| Compound | Symmetry | Method | Remark | CBM effective mass [mₑ] |
|---|---|---|---|---|
| BeMgCd2Te4 | P-42m | DFT (r2SCAN) | - | 0.15 |
| Ba2OS3Ti | Immm | MS-PBEl | doubtful | 0.74 |